OFR2 predicts that Si on the P site (site 1 of 2) in ordered InP0.5As0.25Sb0.25 [I-4] (1-in-10 replacement) (remark: doubtful: it includes the strain energy of another functional's geometry) has a substitutional energy of 1.5 eV. DFT-LDA gives Zn substituting for Al (site 2 of 2) in In3Al2As2Sb3 [Cm] (1 in 6) (remark: doubtful: it includes the strain energy of another functional's geometry) a substitutional energy of 0.4 eV. DFT (PBEsol) predicts that Ga on the Pb site (next to 4 Se and 2 Te) in Pb3 Se3 Sn1 Te1 [Amm2] (1-in-12 replacement) has a substitutional energy of 0.7 eV. DFT (PBEsol) gives Bi substituting for As in a sheet of Ni5AsTe2 (1 in 4) a substitutional energy of 0.8 eV. r2SCAN+SOC gives Cd on the Ge site in Co7 Ge6 Hf4 [Im-3m] (1-in-12 replacement) a substitutional energy of 1.8 eV. r2SCAN meta-GGA gives Pb on the Ir site in rutile-type IrO2 (1-in-8 replacement) (remark: doubtful) a substitutional energy of 0.9 eV. WC predicts that Hg on the Au site in Au1 La2 Ni4 Sb3 [P-4m2] (1-in-4 replacement) (remark: doubtful: it includes the strain energy of another functional's geometry) has a substitutional energy of 0.1 eV. r2SCAN meta-GGA predicts that Ge on the In site (site 1 of 2) in Ga1 In4 N6 Sc1 [P3] (1-in-12 replacement) has a substitutional energy of 0.2 eV.